Simulation summary

Compound, Space group, Case, Method, Remark, Result
monoclinic ZrO2, P21/c, "Ge on Zr's site, in its lowest form at each charge", r2SCAN, the supercell may bias an open shell's anisotropy; not checked against measurements, "slope of the formation energy with tensile biaxial strain in the (001) plane (charge +1, Fermi level at the valence band top) 186 meV/%; slope of the formation energy with tensile strain under uniaxial stress along [100] (charge +1, Fermi level at the valence band top) 74 meV/%"
ordered Hf0.5Zr0.5O2, Pc, "point defect C_{O}, ordered phase of the alloy, minimum-energy defect configuration at each q", DD-r2SCAN, the supercell may bias an open shell's anisotropy; not checked against measurements, "slope of the formation energy with tensile biaxial strain in the (001) plane (charge +3, Fermi level at the valence band top) -116 meV/%; slope of the formation energy with tensile strain under uniaxial stress along [100] (charge +3, Fermi level at the valence band top) -37 meV/%"
monoclinic HfO2, P2_1/c, "F_{O}–Si_{Hf} complex, lowest-energy configuration for each charge state", r2SCAN, the supercell may bias an open shell's anisotropy; not checked against measurements, slope of the formation energy with tensile biaxial strain in the (001) plane (charge 0) 30 meV/%; slope of the formation energy with tensile strain under uniaxial stress along [100] (charge 0) -16 meV/%
alpha-Al2O3, R-3c, "point defect As_{Al}, lowest-energy configuration for each charge state", DD-r2SCAN, the supercell may bias an open shell's anisotropy; not checked against measurements, "slope of the formation energy with tensile biaxial strain in the (001) plane (charge -1, Fermi level at the valence band top) -511 meV/%; slope of the formation energy with tensile strain under uniaxial stress along [100] (charge -1, Fermi level at the valence band top) -180 meV/%"
ZnGaInO4, P2/m, "Sn_{Ga}–F_{i} complex, cation-ordered phase, lowest-total-energy configuration at each defect charge", r2SCAN, the supercell may bias an open shell's anisotropy; not checked against measurements, "slope of the formation energy with tensile biaxial strain in the (001) plane (charge +1, Fermi level at the valence band top) -157 meV/%; slope of the formation energy with tensile strain under uniaxial stress along [100] (charge +1, Fermi level at the valence band top) -53 meV/%"
hexagonal La2O3, P-3m1, "point defect V_{O}, lowest-energy configuration for each charge state", r2SCAN, the supercell may bias an open shell's anisotropy; not checked against measurements, "slope of the formation energy with tensile biaxial strain in the (001) plane (charge +1, Fermi level at the valence band top) -40 meV/%; slope of the formation energy with tensile strain under uniaxial stress along [100] (charge +1, Fermi level at the valence band top) -8 meV/%"
α-quartz SiO2, P3_221, "As_{Si}–O_{i} complex, lowest-energy configuration for each charge state", DD-r2SCAN, the supercell may bias an open shell's anisotropy; not checked against measurements, "slope of the formation energy with tensile biaxial strain in the (001) plane (charge 0) -51 meV/%; slope of the formation energy with tensile strain under uniaxial stress along [100] (charge 0, minimum over orientations) -25 meV/%; slope of the formation energy with tensile strain under uniaxial stress along [100] (charge 0, maximum over orientations) -18 meV/%"
MgO, Fm-3m, "S on O's site, in its lowest form at each charge", r2SCAN, the supercell may bias an open shell's anisotropy; not checked against measurements, "slope of the formation energy with tensile biaxial strain in the (001) plane (charge +1, Fermi level at the valence band top, minimum over orientations) -240 meV/%; slope of the formation energy with tensile biaxial strain in the (001) plane (charge +1, Fermi level at the valence band top, maximum over orientations) -240 meV/%; slope of the formation energy with tensile strain under uniaxial stress along [110] (charge +1, Fermi level at the valence band top, minimum over orientations) -141 meV/%; slope of the formation energy with tensile strain under uniaxial stress along [110] (charge +1, Fermi level at the valence band top, maximum over orientations) -87 meV/%"
beta-Si3N4, -, "B_{Si}–B_{Si} complex, lowest-energy configuration for each charge state", r2SCAN, the supercell may bias an open shell's anisotropy; not checked against measurements, "slope of the formation energy with tensile biaxial strain in the (001) plane (charge -1, Fermi level at the valence band top) 280 meV/%; slope of the formation energy with tensile strain under uniaxial stress along [100] (charge -1, Fermi level at the valence band top, minimum over orientations) 74 meV/%; slope of the formation energy with tensile strain under uniaxial stress along [100] (charge -1, Fermi level at the valence band top, maximum over orientations) 92 meV/%"